DFT results

[LDA] GeSi11 in Pmm2, under uniaxial strain of +1% in the [010] direction: electron effective mass = 0.26 m_e
[GGA-PBE] CaSnF6 in R-3: electron effective mass = 0.79 m_e
[WC] PbSi5N8 in R-3m: electron effective mass = 0.29 m_e
[GGA-PBE] Zr3N2O3 in Cmc21, (001) biaxial strain, ε = -1.5%: electron effective mass = 1.14 m_e
[GGA-PBE] LaScAl2O6 in P4/mmm: electron effective mass = 0.81 m_e
[r²SCAN] Na2ZnSnO4 in C2221: electron effective mass = 0.35 m_e
[WC] ZnInGaTe4 in C2 (remark: doubtful): electron effective mass = 0.09 m_e
[LDA] GeSiO4 in I41md: electron effective mass = 0.36 m_e
[LDA] Li3LaPSb in P3m1: electron effective mass = 0.36 m_e
[GGA-PBE] K2PbSnI6 in P4/mmm: electron effective mass = 0.14 m_e
[r²SCAN] GeTiO3 in Pm-3m: electron effective mass = 0.29 m_e
[rev-vdW-DF2] SiC in P63/mmc, fixed GeC cell: electron effective mass = 0.14 m_e [experiment: unstrained SiC (α, P63mc): electron mass 0.6 m_e (averaged effective mass)]